First-principles data

Within HSE06, La2Ga2Te2SeS (Pm) (remark: doubtful: it includes the strain energy of another functional's geometry) is found to have an energy of mixing from LaGaTeSe and LaGaTeS in the Pm structure of 3.947 meV/atom.